First-principles data

crystal & symmetry & case & theory & net moment [μB/atom] \\
\hline
HfV & P-6m2 & at 5 GPa & PBEsol & 0.51 \\